Formula	Symmetry	Theory	Remark	ΔH_mix relative to YHOSe (P21/m) and YHSSe (P21/m) [meV/atom]
Y2H2SOSe2	Pm, monoclinic	DFT (LDA)	doubtful: the cell and its end members may not have kept one structure	96.69